- WMoS2Se2 (P-6m2), -1.5% biaxial strain in the (0001) plane: MACE-MPA-0+D3(BJ) (machine-learned potential) strain energy per atom 7.049 meV atom⁻¹, mean in-plane stress σ_∥ (positive = tensile) -4.037 GPa
- Ag12Sn3Sb (Pmm2), +1.6% uniaxial strain along [001], other dimensions held: PET-OMat-S (machine-learned potential) strain energy per atom 1.482 meV atom⁻¹, uniaxial stress (tension positive) 1.432 GPa
- orthorhombic FeCoNi (No. 44), -2% uniaxial strain along [100]: MACE-MPA-0 (machine-learned potential) strain energy per atom 3.058 meV atom⁻¹, uniaxial stress (tension positive) -4.613 GPa
- CsCl-type AgF, +1% biaxial strain in the (001) plane: GGA-PBEsol strain energy per atom 0.676 meV atom⁻¹, mean in-plane stress σ_∥ (positive = tensile) 1.113 GPa
- rock-salt TiN (Fm-3m), -3% biaxial strain in the (001) plane: PET-OMAD-S (machine-learned potential) strain energy per atom 37.89 meV atom⁻¹, mean in-plane stress σ_∥ (positive = tensile) -23.32 GPa
- ferroelectric NaNO₂, +1.5% shear strain between [001] and [100]: PET-MAD-S 1.6 (machine-learned potential) strain energy per atom 0.125 meV atom⁻¹, shear stress 0.148 GPa
- tetragonal Ba₂YCu₃O₈ (No. 123), +0.75% biaxial strain in the (100) plane: PET-OMat-S (machine-learned potential) strain energy per atom 0.701 meV atom⁻¹, mean in-plane stress σ_∥ (positive = tensile) 1.193 GPa
- HfSSe (P3m1), -3% biaxial strain in the (0001) plane: rev-vdW-DF2 strain energy per atom 21.63 meV atom⁻¹, mean in-plane stress σ_∥ (positive = tensile) -5.160 GPa
- monoclinic ZnWO₄ (No. 13), +1% biaxial strain in the (001) plane: GGA-PBE strain energy per atom 1.058 meV atom⁻¹, mean in-plane stress σ_∥ (positive = tensile) 1.635 GPa
- rhombohedral K₃CO₃F (No. 167), +2% biaxial strain in the (10-10) plane, other dimensions held: MACE-MPA-0 (machine-learned potential) strain energy per atom 2.544 meV atom⁻¹, mean in-plane stress σ_∥ (positive = tensile) 1.117 GPa
- tetragonal ZnPbO₂ (No. 99), +1.6% uniaxial strain along [110], other dimensions held: rev-vdW-DF2 strain energy per atom 2.198 meV atom⁻¹, uniaxial stress (tension positive) 2.977 GPa
- GeSi2O6 (C2), +0.75% biaxial strain in the (001) plane: GGA-PBE strain energy per atom 0.154 meV atom⁻¹, mean in-plane stress σ_∥ (positive = tensile) 0.582 GPa
- tetragonal ordered CsCl₀.₂Br₀.₈ (No. 87), +3% shear strain between [100] and [001]: GGA-PBEsol strain energy per atom 0.399 meV atom⁻¹, shear stress 0.094 GPa
- rhombohedral ordered Ge₂.₅Si₀.₅N₄ (No. 166), +3% biaxial strain in the (0001) plane, other dimensions held: GGA-PBE (remark: doubtful) strain energy per atom 29.39 meV atom⁻¹
- monoclinic TaW₂Mo (No. 10), -2% uniaxial strain along [010]: SevenNet-0 (machine-learned potential) strain energy per atom 3.456 meV atom⁻¹, uniaxial stress (tension positive) -3.374 GPa
- tetragonal Ba₂InTaO₆ (No. 123), -0.5% biaxial strain in the (110) plane: PET-OMat-S (machine-learned potential) strain energy per atom 0.594 meV atom⁻¹, mean in-plane stress σ_∥ (positive = tensile) -1.283 GPa
- Mg4Se3Te (Cm), +1.5% biaxial strain in the (001) plane: PET-MAD-S 1.6 (machine-learned potential) strain energy per atom 2.347 meV atom⁻¹, mean in-plane stress σ_∥ (positive = tensile) 0.886 GPa
- trigonal Mg₂CdZn₃O₆ (No. 156), +1.2% biaxial strain in the (11-20) plane: PET-OMat-S (machine-learned potential) strain energy per atom 2.418 meV atom⁻¹, mean in-plane stress σ_∥ (positive = tensile) 3.101 GPa
- In4GaAlN6 (P3m1), +2% uniaxial strain along [11-20], other dimensions held: PET-OMat-S (machine-learned potential) strain energy per atom 3.876 meV atom⁻¹, uniaxial stress (tension positive) 4.215 GPa
- cubic BaTiO3 (Pm-3m), +1.6% biaxial strain in the (110) plane: CHGNet 0.3.0 (machine-learned potential) strain energy per atom 6.262 meV atom⁻¹, mean in-plane stress σ_∥ (positive = tensile) 4.651 GPa
- trigonal PtS₂ (No. 164), +2% biaxial strain in the (0001) plane, other dimensions held: GFN1-xTB (tight binding) strain energy per atom 6.906 meV atom⁻¹, mean in-plane stress σ_∥ (positive = tensile) 3.445 GPa
- orthorhombic ScPb₂SbO₆ (No. 44), -2.4% biaxial strain in the (100) plane, other dimensions held: PET-MAD-S 1.6 (machine-learned potential) strain energy per atom 15.47 meV atom⁻¹, mean in-plane stress σ_∥ (positive = tensile) -8.189 GPa
- tetragonal ordered InP₀.₅As₀.₅ (No. 122), +2.4% biaxial strain in the (100) plane, other dimensions held: GGA-PBEsol strain energy per atom 11.87 meV atom⁻¹, mean in-plane stress σ_∥ (positive = tensile) 2.847 GPa
- monoclinic Ga₅AlP₃As₃ (No. 6), +1.2% biaxial strain in the (010) plane: PET-OMAD-S+D3(BJ) (machine-learned potential) strain energy per atom 2.880 meV atom⁻¹, mean in-plane stress σ_∥ (positive = tensile) 1.836 GPa